DFT results

r2SCAN gives tetragonal InGaP₂ (indium gallium phosphide) (P4̄2c) (NSP calculation) a computed band gap of 1.42 eV. Experiment gives InGaP2 (phase not stated) a band gap of 1.8 eV.

r²SCAN+rVV10 predicts that La3TiSb5 (P63/mcm) has a computed band gap of 0.00 eV.

HSEsol predicts that orthorhombic K₂PbI₄ (potassium lead iodide) (Pbam) has a computed band gap of 3.44 eV.

HSE06+D3 gives orthorhombic Cd(OH)F (Pnma) a computed band gap of 3.76 eV.